According to DFT (PBEsol), AgHfPO5 [C2/c] has a mean distance d_avg of the 4 nearest atoms from the P site of 1.548 Å. At the r2SCAN meta-GGA level, In₅GaP₂Bi₄ [C2] shows a mean distance d_avg of the 4 nearest atoms from the P site of 2.574 Å.